Computed values

Formula; Case; measured; Theory; Computed direct band gap [eV]
chalcopyrite CuGaSe2; pressurized to 4 GPa; CuGaSe2 (I-42d) at ambient pressure: band gap 1.68 eV (bulk); DFT (PBEsol); 0.357